We ran GGA-PBEsol on FeGeRuTi in F-43m (remark: doubtful: two programs disagree under PBEsol) and found that its refractive index at 589 nm is 5.232 and its extinction coefficient k at 193 nm is 2.094.

We ran HSE06+D3(BJ) on C4H20B4I2N2O6 in P-1 (at 3 GPa) and found that its bulk modulus K is 28 GPa.

When Ge7Si4C3 in R3m is calculated with r²SCAN, the a is 3.641 Å, the c is 62.92 Å, the density is 4.529 g/cc, the mean nearest-neighbour distance is 2.126 Å, the d_min(Si–first shell) is 1.886 Å and the longest Si bond length in the first coordination shell is 2.397 Å.

We ran rVV10 on CS2 in R-3m and found that its C44 is 1.33 GPa.